First-principles data

When the monoclinic praseodymium aluminum borate(001) surface (terminated by O over O and Al, from the bulk band edges) is calculated with r2SCAN meta-GGA (remark: 4f levels left out), the ionization potential is 7.80 eV.

When the CdInPSe(112̄0) surface [R3m, No. 160] (terminated by CdInPSe over CdInPSe) is calculated with r2SCAN+rVV10, the tensile surface stress averaged over directions is 0.5 N/m.